Simulation summary

Q: What does DFT-PBE give for Cd1 Pb3 S4 [R-3m, #166]?
A: The average volume per atom is 25.8 Å³ per atom.

Q: What does PBEsol+D3(BJ) give for Br6 Mg2 Pb1 [Cm, #8]?
A: The average volume per atom is 26.7 Å³ per atom.

Task: estimate the DFT-PBEsol result for Cd3HgTe4 [P-43m].
Answer: average volume per atom 34.2 Å³ per atom

Q: What does MACE-MPA-0 (machine-learned potential) give for Ge7 Si1 [P-43m, #215]?
A: The average volume per atom is 22.9 Å³ per atom.

Task: estimate the SevenNet-l3i5+D3(BJ) (machine-learned potential) result for AlBP2 [P-4m2].
Answer: average volume per atom 14.5 Å³ per atom

Q: What does PBE+D3(BJ) give for I8 Pb3 Sn1 [P2/m, #10]?
A: The average volume per atom is 41.8 Å³ per atom.

Q: What does DFT-PBE give for Fe4 Ni1 [Fmmm, #69]?
A: The average volume per atom is 11.5 Å³ per atom.

Task: estimate the PET-OMAD-S (machine-learned potential) result for Mg2 S1 Te1 [P3m1, #156].
Answer: average volume per atom 27.5 Å³ per atom